Calculated properties

r2SCAN predicts that cubic Al$_{12}$Co (space group Im$\bar{3}$) has a Co 3d contribution to N(E$_{F}$) in states per eV per Co atom of 0.94 and an Al 3p contribution to N(E$_{F}$) in states per eV per Al atom of 0.22.

r2SCAN gives tetragonal PdZn$_{2}$Zr$_{2}$ (space group P4/mbm) a Zr 4d contribution to N(E$_{F}$) in states per eV per Zr atom of 1.23, a Pd 4d contribution to N(E$_{F}$) in states per eV per Pd atom of 0.21 and a Zn 3d contribution to N(E$_{F}$) in states per eV per Zn atom of 0.025.

r2SCAN predicts that tetragonal Al$_{2}$MoV$_{5}$ (space group I4/mmm) has a V 3d contribution to N(E$_{F}$) in states per eV per V atom of 0.70, a Mo 4d contribution to N(E$_{F}$) in states per eV per Mo atom of 0.19 and an Al 3p contribution to N(E$_{F}$) in states per eV per Al atom of 0.067.

r2SCAN gives tetragonal Co$_{4}$Ge$_{2}$Sc (space group P4$_{2}$/mnm) a Sc 3d contribution to N(E$_{F}$) in states per eV per Sc atom of 0.54, a Co 3d contribution to N(E$_{F}$) in states per eV per Co atom of 0.80, a Ge 4s contribution to N(E$_{F}$) in states per eV per Ge atom of 0.031 and a Ge 4p contribution to N(E$_{F}$) in states per eV per Ge atom of 0.29.

r2SCAN gives monoclinic Ca$_{2}$Ni$_{2}$Sn (space group C2/c) a Ca 3d contribution to N(E$_{F}$) in states per eV per Ca atom of 0.36, a Ni 3d contribution to N(E$_{F}$) in states per eV per Ni atom of 0.79, a Sn 5s contribution to N(E$_{F}$) in states per eV per Sn atom of 0.031 and a Sn 5p contribution to N(E$_{F}$) in states per eV per Sn atom of 0.78.

r2SCAN predicts that orthorhombic Ca$_{3}$Ga$_{2}$Ir (space group Pnma) has a Ca 3d contribution to N(E$_{F}$) in states per eV per Ca atom of 0.35, an Ir 5d contribution to N(E$_{F}$) in states per eV per Ir atom of 0.50, a Ga 4s contribution to N(E$_{F}$) in states per eV per Ga atom of 0.042 and a Ga 4p contribution to N(E$_{F}$) in states per eV per Ga atom of 0.86.

r2SCAN predicts that orthorhombic Pr$_{2}$Pt$_{3}$Si$_{5}$ (space group Ibam) has a Pr 5d contribution to N(E$_{F}$) in states per eV per Pr atom of 0.28, a Pt 5d contribution to N(E$_{F}$) in states per eV per Pt atom of 0.15 and a Si 3p contribution to N(E$_{F}$) in states per eV per Si atom of 0.17.

r2SCAN predicts that NbRuAs (space group Pnma) has a Nb 4d contribution to N(E$_{F}$) in states per eV per Nb atom of 0.39, a Ru 4d contribution to N(E$_{F}$) in states per eV per Ru atom of 0.27, an As 4s contribution to N(E$_{F}$) in states per eV per As atom of 0.006 and an As 4p contribution to N(E$_{F}$) in states per eV per As atom of 0.032.

r2SCAN gives hexagonal AsN$_{2}$SZr$_{4}$ (space group P$\bar{6}$m2) a Zr 4d contribution to N(E$_{F}$) in states per eV per Zr atom of 0.70, an As 4s contribution to N(E$_{F}$) in states per eV per As atom of 0.010, an As 4p contribution to N(E$_{F}$) in states per eV per As atom of 0.18, a N 2p contribution to N(E$_{F}$) in states per eV per N atom of 0.077 and a S 3p contribution to N(E$_{F}$) in states per eV per S atom of 0.086.

r2SCAN gives U4PdGa12 (space group No. 229) a U 6d contribution to N(E$_{F}$) in states per eV per U atom of 0.31, a U 5f contribution to N(E$_{F}$) in states per eV per U atom of 0.66, a Pd 4d contribution to N(E$_{F}$) in states per eV per Pd atom of 0.12, a Ga 4s contribution to N(E$_{F}$) in states per eV per Ga atom of 0.022 and a Ga 4p contribution to N(E$_{F}$) in states per eV per Ga atom of 0.11.

r2SCAN gives tetragonal AlCa$_{2}$Cu$_{4}$Ge$_{3}$ (space group P$\bar{4}$m2) a Ca 3d contribution to N(E$_{F}$) in states per eV per Ca atom of 0.32, a Cu 3d contribution to N(E$_{F}$) in states per eV per Cu atom of 0.13, an Al 3p contribution to N(E$_{F}$) in states per eV per Al atom of 0.34, a Ge 4s contribution to N(E$_{F}$) in states per eV per Ge atom of 0.034 and a Ge 4p contribution to N(E$_{F}$) in states per eV per Ge atom of 0.51.

r2SCAN gives HfTaN (space group P3m1) a Hf 5d contribution to N(E$_{F}$) in states per eV per Hf atom of 0.25, a Ta 5d contribution to N(E$_{F}$) in states per eV per Ta atom of 0.29 and a N 2p contribution to N(E$_{F}$) in states per eV per N atom of 0.044.

r2SCAN predicts that orthorhombic FeS$_{2}$Zr$_{6}$ (space group Pnnm) has a Zr 4d contribution to N(E$_{F}$) in states per eV per Zr atom of 0.81, a Fe 3d contribution to N(E$_{F}$) in states per eV per Fe atom of 0.74 and a S 3p contribution to N(E$_{F}$) in states per eV per S atom of 0.064.

r2SCAN gives monoclinic Ni$_{7}$P$_{4}$Zr$_{3}$ (space group C2/m) a Zr 4d contribution to N(E$_{F}$) in states per eV per Zr atom of 0.53, a Ni 3d contribution to N(E$_{F}$) in states per eV per Ni atom of 0.51 and a P 3p contribution to N(E$_{F}$) in states per eV per P atom of 0.17.

r2SCAN predicts that Ti6Pd7Al16 (space group Fm-3m) has a Ti 3d contribution to N(E$_{F}$) in states per eV per Ti atom of 0.65, a Pd 4d contribution to N(E$_{F}$) in states per eV per Pd atom of 0.079 and an Al 3p contribution to N(E$_{F}$) in states per eV per Al atom of 0.16.

r2SCAN gives orthorhombic Mo$_{3}$PtTa$_{4}$ (space group Pmmm) a Ta 5d contribution to N(E$_{F}$) in states per eV per Ta atom of 0.38, a Mo 4d contribution to N(E$_{F}$) in states per eV per Mo atom of 0.51 and a Pt 5d contribution to N(E$_{F}$) in states per eV per Pt atom of 0.31.

r2SCAN gives tetragonal HfMo$_{2}$ (space group I4/mmm) a Hf 5d contribution to N(E$_{F}$) in states per eV per Hf atom of 0.54 and a Mo 4d contribution to N(E$_{F}$) in states per eV per Mo atom of 0.47.

r2SCAN predicts that Zr4CoAg (space group No. 123) has a Zr 4d contribution to N(E$_{F}$) in states per eV per Zr atom of 0.48, a Co 3d contribution to N(E$_{F}$) in states per eV per Co atom of 0.27 and an Ag 4d contribution to N(E$_{F}$) in states per eV per Ag atom of 0.029.

r2SCAN gives tetragonal Ge$_{3}$La$_{2}$Pt$_{4}$Zn (space group P$\bar{4}$m2) a La 5d contribution to N(E$_{F}$) in states per eV per La atom of 0.71, a La 4f contribution to N(E$_{F}$) in states per eV per La atom of 0.079, a Pt 5d contribution to N(E$_{F}$) in states per eV per Pt atom of 0.32, a Zn 3d contribution to N(E$_{F}$) in states per eV per Zn atom of 0.010, a Ge 4s contribution to N(E$_{F}$) in states per eV per Ge atom of 0.029 and a Ge 4p contribution to N(E$_{F}$) in states per eV per Ge atom of 0.40.

r2SCAN predicts that rhombohedral Se$_{2}$SnTi (space group R$\bar{3}$m) has a Ti 3d contribution to N(E$_{F}$) in states per eV per Ti atom of 1.15, a Sn 5s contribution to N(E$_{F}$) in states per eV per Sn atom of 0.067, a Sn 5p contribution to N(E$_{F}$) in states per eV per Sn atom of 0.42 and a Se 4p contribution to N(E$_{F}$) in states per eV per Se atom of 0.089.

r2SCAN gives tetragonal AlCa$_{2}$Cu$_{3}$Zn$_{4}$ (space group P$\bar{4}$m2) a Ca 3d contribution to N(E$_{F}$) in states per eV per Ca atom of 0.61, a Cu 3d contribution to N(E$_{F}$) in states per eV per Cu atom of 0.084, a Zn 3d contribution to N(E$_{F}$) in states per eV per Zn atom of 0.010 and an Al 3p contribution to N(E$_{F}$) in states per eV per Al atom of 0.69.

r2SCAN predicts that tetragonal Ir$_{5}$Ta$_{4}$ (space group I4/mmm) has a Ta 5d contribution to N(E$_{F}$) in states per eV per Ta atom of 0.80 and an Ir 5d contribution to N(E$_{F}$) in states per eV per Ir atom of 0.38.

r2SCAN predicts that Zr5FeSb3 (space group P63/mcm) has a Zr 4d contribution to N(E$_{F}$) in states per eV per Zr atom of 0.78, a Fe 3d contribution to N(E$_{F}$) in states per eV per Fe atom of 0.33, a Sb 5s contribution to N(E$_{F}$) in states per eV per Sb atom of 0.009 and a Sb 5p contribution to N(E$_{F}$) in states per eV per Sb atom of 0.089.

r2SCAN gives tetragonal Ga$_{2}$SbTi$_{5}$ (space group I4/mcm) a Ti 3d contribution to N(E$_{F}$) in states per eV per Ti atom of 1.10, a Ga 4s contribution to N(E$_{F}$) in states per eV per Ga atom of 0.009, a Ga 4p contribution to N(E$_{F}$) in states per eV per Ga atom of 0.18, a Sb 5s contribution to N(E$_{F}$) in states per eV per Sb atom of 0.004 and a Sb 5p contribution to N(E$_{F}$) in states per eV per Sb atom of 0.059.

r2SCAN gives orthorhombic Ni$_{3}$Pd$_{13}$ (space group Amm2) a Ni 3d contribution to N(E$_{F}$) in states per eV per Ni atom of 0.60 and a Pd 4d contribution to N(E$_{F}$) in states per eV per Pd atom of 0.82.

r2SCAN gives monoclinic CO$_{3}$Y$_{4}$ (space group P2/c) an Y 4d contribution to N(E$_{F}$) in states per eV per Y atom of 0.43, a C 2p contribution to N(E$_{F}$) in states per eV per C atom of 0.079 and an O 2p contribution to N(E$_{F}$) in states per eV per O atom of 0.051.

r2SCAN predicts that hexagonal As$_{2}$PtTi$_{2}$ (space group P6$_{3}$/mmc) has a Ti 3d contribution to N(E$_{F}$) in states per eV per Ti atom of 0.70, a Pt 5d contribution to N(E$_{F}$) in states per eV per Pt atom of 0.093, an As 4s contribution to N(E$_{F}$) in states per eV per As atom of 0.014 and an As 4p contribution to N(E$_{F}$) in states per eV per As atom of 0.038.

r2SCAN predicts that tetragonal Al$_{8}$IrY$_{2}$ (space group P4/mmm) has an Y 4d contribution to N(E$_{F}$) in states per eV per Y atom of 0.40, an Ir 5d contribution to N(E$_{F}$) in states per eV per Ir atom of 0.23 and an Al 3p contribution to N(E$_{F}$) in states per eV per Al atom of 0.19.

r2SCAN predicts that Eu2Ge (space group Pnma) has a Eu 5d contribution to N(E$_{F}$) in states per eV per Eu atom of 0.080, a Eu 4f contribution to N(E$_{F}$) in states per eV per Eu atom of 0.19, a Ge 4s contribution to N(E$_{F}$) in states per eV per Ge atom of 0.003 and a Ge 4p contribution to N(E$_{F}$) in states per eV per Ge atom of 0.084.

r2SCAN+rVV10 gives tetragonal BCoY (space group P4/nmm) an Y 4d contribution to N(E$_{F}$) in states per eV per Y atom of 0.69, a Co 3d contribution to N(E$_{F}$) in states per eV per Co atom of 0.36 and a B 2p contribution to N(E$_{F}$) in states per eV per B atom of 0.15.

r2SCAN predicts that tetragonal AuLa$_{2}$NRu (space group P4/mmm) has a La 5d contribution to N(E$_{F}$) in states per eV per La atom of 0.45, a La 4f contribution to N(E$_{F}$) in states per eV per La atom of 0.072, a Ru 4d contribution to N(E$_{F}$) in states per eV per Ru atom of 0.42, an Au 5d contribution to N(E$_{F}$) in states per eV per Au atom of 0.053 and a N 2p contribution to N(E$_{F}$) in states per eV per N atom of 0.079.

r2SCAN predicts that orthorhombic AcAlSiZn$_{2}$ (space group Imm2) has an Ac 6d contribution to N(E$_{F}$) in states per eV per Ac atom of 0.33, an Ac 5f contribution to N(E$_{F}$) in states per eV per Ac atom of 0.12, a Zn 3d contribution to N(E$_{F}$) in states per eV per Zn atom of 0.008, an Al 3p contribution to N(E$_{F}$) in states per eV per Al atom of 0.17 and a Si 3p contribution to N(E$_{F}$) in states per eV per Si atom of 0.22.